Calculated properties

| Crystal | Symmetry | System | Method | Separation of the gallium–antimony neighbours most extended by the load at 22.5% applied tensile strain [Å] | Separation of the gallium–antimony neighbours most extended by the load at 25% applied tensile strain [Å] | Separation of the gallium–antimony neighbours most extended by the load at 27.5% applied tensile strain [Å] |
|---|---|---|---|---|---|---|
| gallium(III) antimonide (GaSb) | F$\bar{4}$3m | under uniaxial tension along [110], all other stress components relaxed | r²SCAN | 2.899 | 2.922 | 2.941 |